DFT results

DFT-r2SCAN gives CdAu3 [Pm-3m, cubic] (crystal structure from r2SCAN) a mean Fermi velocity of 13.7 ×10⁵ m/s.
r2SCAN+SOC predicts that Heusler InTiCu2 (crystal structure from r2SCAN) has a mean Fermi velocity of 5.05 ×10⁵ m/s.
LAK predicts that Hf3P2 [Pnma, orthorhombic] (r2SCAN-relaxed structure, b < c < a) has a mean Fermi velocity of 3.69 ×10⁵ m/s.
DFT-HSE06 gives PtBaGe3 [I4mm, tetragonal] (crystal structure from r2SCAN) a mean Fermi velocity of 8.86 ×10⁵ m/s.
LAK gives Heusler InPd2Lu (crystal structure from r2SCAN) a mean Fermi velocity of 8.09 ×10⁵ m/s.
DFT-r2SCAN gives HgPd5As [P4/mmm, tetragonal] (crystal structure from r2SCAN) a mean Fermi velocity of 7.12 ×10⁵ m/s.
LAK predicts that CrB-type SrSi [Cmcm] (r2SCAN structure, axes c < a < b) has a mean Fermi velocity of 4.64 ×10⁵ m/s.
r2SCAN+SOC predicts that Bi3Ba2 [Immm, orthorhombic] (r2SCAN-relaxed structure, a < b < c) (remark: without dispersion, so weakly bound layers or chains may lie too far apart) has a mean Fermi velocity of 6.85 ×10⁵ m/s.